According to transition-state theory on r2SCAN+rVV10, the reaction O-H* + MoO2Cl2 → O-MoO2Cl* + HCl at a full inhibitor layer of butylphosphonic acid (bound by BuPO3H2 + OH* → PC4H10O3* + H2O; 3.4 per nm²), less one molecule per cell, on amorphous SiO2 surface with an OH density of 4.1 nm⁻² (10 Pa gas pressure, 1.45 nm² cell) (remark: not checked against measurements; an unconfirmed saddle; one patch of a glass that a learned potential made; the separated products may be too high; the slab has a lower form; with estimated vibrations) has a log10 of the net rate per site in s⁻¹ at 250 °C, ignoring competing reactions of 0.5, a log10 of the net rate per site in s⁻¹ at 400 °C, ignoring competing reactions of 0.4 and a log10 of the net rate per site in s⁻¹ at 550 °C, ignoring competing reactions of 0.3.
According to transition-state theory on r2SCAN+rVV10, the reaction [C4H10N]H* + Ru(EtCp)2 → [C4H10N]Ru(EtCp)* + EtCpH (Ru(EtCp)2 = bis(ethylcyclopentadienyl)ruthenium) at a full inhibitor layer of butylamine (bound by BuNH2 → C4H11N*; 1.7 per nm²), less one molecule per cell, on amorphous Si3N4 film surface with NH2 and NH site densities of 4.3 and 4.3 nm⁻², respectively (10 Pa gas pressure, 1.16 nm² cell) (remark: not checked against measurements; from a constrained structure, not a true saddle; its edge-sharing tetrahedra may be unusually reactive; one patch of a glass that a learned potential made; the final products' energy is unknown; the slab has a lower form; with estimated vibrations) has a log10 of the net rate per site in s⁻¹ at 150 °C, ignoring competing reactions of -46.6, a log10 of the net rate per site in s⁻¹ at 250 °C, ignoring competing reactions of -38.0 and a log10 of the net rate per site in s⁻¹ at 350 °C, ignoring competing reactions of -32.1.
At the transition-state theory on rev-vdW-DF2//r2SCAN+rVV10 level, the reaction RuCp2 → C10H9Ru* + H* (by C-H scission; RuCp2 = bis(cyclopentadienyl)ruthenium) at a full inhibitor layer of acetylacetone (enol) (bound by Hacac → C5H7O2* + ½ H2; 2.5 per nm²) on bare ruthenium(0001) (10 Pa gas pressure, 1.57 nm² cell) (remark: not checked against measurements; assumes that the H is carried off; the inhibitors move aside, over an unknown barrier; with estimated vibrations) shows a log10 of the net rate per site in s⁻¹ at 150 °C, ignoring competing reactions of -7.7, a log10 of the net rate per site in s⁻¹ at 250 °C, ignoring competing reactions of -6.3 and a log10 of the net rate per site in s⁻¹ at 350 °C, ignoring competing reactions of -5.3.
At the transition-state theory on optB88-vdW//r2SCAN+rVV10 level, the reaction O-H* + Hf(NMe2)4 → O-Hf(NMe2)3* + HNMe2 (Hf(NMe2)4 = tetrakis(dimethylamido)hafnium) at a full inhibitor layer of trichloro(propyl)silane (bound by Si(nPr)Cl3 + H* → SiC3H7Cl2* + HCl; 2.5 per nm²) on amorphous HfO2 surface with an OH density of 6.7 nm⁻² (10 Pa gas pressure, 1.19 nm² cell) (remark: not checked against measurements; a higher saddle may lie on the way; a surface atom is drawn up, over an unknown barrier; an unconfirmed saddle; one patch of a glass that a learned potential made; other bonds change too; the separated products may be too high; with estimated vibrations) shows a log10 of the net rate per site in s⁻¹ at 150 °C, ignoring competing reactions of -16.2, a log10 of the net rate per site in s⁻¹ at 250 °C, ignoring competing reactions of -14.4 and a log10 of the net rate per site in s⁻¹ at 350 °C, ignoring competing reactions of -13.1.
At the transition-state theory on optB88-vdW//r2SCAN+rVV10 level, the reaction AcOH → OAc* + H* (by O-H scission; AcOH = acetic acid) on amorphous Al2O3 surface with an OH density of 7.2 nm⁻² (10 Pa gas pressure, 1.11 nm² cell) (remark: r2SCAN+rVV10 missed its lab check on sticking probabilities; includes a surface proton's move; one patch of a glass that a learned potential made; the product can fall back, so it assumes a further step that takes 1 s; the slab has a lower form) shows a log10 of the net rate per site in s⁻¹ at 150 °C, ignoring competing reactions of 0.6, a log10 of the net rate per site in s⁻¹ at 250 °C, ignoring competing reactions of -0.2, a log10 of the net rate per site in s⁻¹ at 350 °C, ignoring competing reactions of -2.2 and a log10 of the net rate per site in s⁻¹ at 450 °C, ignoring competing reactions of -3.7.
At the transition-state theory on rev-vdW-DF2//r2SCAN+rVV10 level, the reaction [C4H3N]H* + HfCp(NMe2)3 → [C4H3N]Hf(C5H5)(NMe2)2* + HNMe2 (HfCp(NMe2)3 = (cyclopentadienyl)tris(dimethylamido)hafnium) at a full inhibitor layer of pyrrole (bound by pyrrole → C4H4N* + ½ H2; 4.7 per nm²), less one molecule per cell, on bare tungsten(110) (10 Pa gas pressure, 1.48 nm² cell) (remark: not checked against measurements; from a constrained structure, not a true saddle; with estimated vibrations) shows a log10 of the net rate per site in s⁻¹ at 150 °C, ignoring competing reactions of -4.2, a log10 of the net rate per site in s⁻¹ at 250 °C, ignoring competing reactions of -4.8 and a log10 of the net rate per site in s⁻¹ at 350 °C, ignoring competing reactions of -5.1.